First-principles data

| Compound | Space group | Functional | Result |
|---|---|---|---|
| Ba₆Ag₅Ga | Immm, no. 71 | DFT (r2SCAN) | (ρλ)_max (worst transport axis) 29.1 ×10⁻¹⁶ Ω m² |
| MoPt₂ | I4/mmm, no. 139 | DFT (r2SCAN) | (ρλ)_max (worst transport axis) 14.2 ×10⁻¹⁶ Ω m² |
| NbNiSb | Pnma, no. 62 | DFT (r2SCAN) | (ρλ)_max (worst transport axis) 86.4 ×10⁻¹⁶ Ω m² |
| CaYCu₂Si₄ | Amm2, no. 38 | DFT (r2SCAN) | (ρλ)_max (worst transport axis) 52.2 ×10⁻¹⁶ Ω m² |
| Sr2Tc2Si2C | C2/m | DFT (r2SCAN) | (ρλ)_max (worst transport axis) 48.9 ×10⁻¹⁶ Ω m² |
| Sr₁₂Pd₅In | Immm, no. 71 | DFT (r2SCAN) | (ρλ)_max (worst transport axis) 41.4 ×10⁻¹⁶ Ω m²; spin polarization of the current -1 % |
| Cr₃Rh₃S₈ | P1̄, no. 2 | DFT (r2SCAN) | (ρλ)_max (worst transport axis) 108 ×10⁻¹⁶ Ω m² |
| SrTiPd2 | P4/mmm | DFT (r2SCAN) | (ρλ)_max (worst transport axis) 22.3 ×10⁻¹⁶ Ω m² |